DFT results

NaLiWCl6 (P-31c) was studied in r2SCAN+U, where its W spin moment magnitude (with SOC) equals 1.23 Bohr magnetons.
Cs3KNp2Se6 (C2/m) was studied in r2SCAN+rVV10, where its Np spin moment magnitude (with SOC) equals 2.83 Bohr magnetons.
CePaO4 (I41/amd) was studied in r²SCAN, where its Ce spin moment magnitude (with SOC) equals 0.76 Bohr magnetons and its net spin moment with SOC equals 0.95 μB per formula unit.
Within r2SCAN+rVV10, La2YBi2 (P4/mbm) is found to have a La spin moment magnitude (with SOC) of 0.21 Bohr magnetons.
Within r²SCAN, TiNb4Sn (Cmmm) is found to have a Ti spin moment magnitude (with SOC) of 0.62 Bohr magnetons.
BiNpN (P4/nmm) was studied in r²SCAN, where its Np spin moment magnitude (with SOC) equals 2.67 Bohr magnetons, its N spin moment magnitude (with SOC) equals 0.19 Bohr magnetons and its net spin moment with SOC equals 3.14 μB per formula unit.
Ag4PuF10 (I4/m) was studied in r²SCAN, where its Ag spin moment magnitude (with SOC) equals 0.29 Bohr magnetons, its Pu spin moment magnitude (with SOC) equals 3.26 Bohr magnetons and its net spin moment with SOC equals 1.91 μB per formula unit.
Within r2SCAN+rVV10, FrCmS2 (R-3m) is found to have a magnitude of the Cm spin magnetic moment with spin-orbit coupling of 6.54 Bohr magnetons.